Calculated properties

DFT-LDA predicts that W2GeSi3 (space group No. 39) has a density of states within about 0.4 eV of the Fermi level of 0.151 states/eV per atom.
DFT-LDA predicts that neutral antisite hafnium on the tantalum sublattice (HfTa) in HfTaSe4 (space group No. 164) (24-atom host supercell) has a density of states within about 0.4 eV of the Fermi level of 0.342 states/eV per atom.
LAK predicts that O substituting for C in Nb2CP (space group P63/mmc) (1 in 8) has a density of states within about 0.4 eV of the Fermi level of 0.381 states/eV per atom.
PBE+D3(BJ) gives a neutral platinum interstitial (Pt_i) in Pt2S3Te (space group No. 156) (24-atom host supercell) a density of states within about 0.4 eV of the Fermi level of 0.316 states/eV per atom.
LAK gives Ta6CN2 (space group No. 162) a density of states within about 0.4 eV of the Fermi level of 0.295 states/eV per atom.
DFT (PBEsol) predicts that TaCr2 (space group P63/mmc) has a density of states within about 0.4 eV of the Fermi level of 0.949 states/eV per atom.
rSCAN gives silicon-site arsenic (AsSi) in Co3NiSi8 (space group No. 221) (substituted fraction x = 1/16) a density of states within about 0.4 eV of the Fermi level of 0.233 states/eV per atom.
DFT (PBEsol) gives a neutral silver vacancy (VAg) in AgCoAl (space group No. 107) (27-atom host supercell) a density of states within about 0.4 eV of the Fermi level of 0.664 states/eV per atom.